Calculated properties

At the MACE-MPA-0 (machine-learned potential) level, Li₃SbNi₂O₆ (space group C2/m, no. 12) (C2/m-ordered, unlike-pair fraction 56%) shows an energy relative to the C2/m order with 67% unlike pairs of 33.72 meV/atom.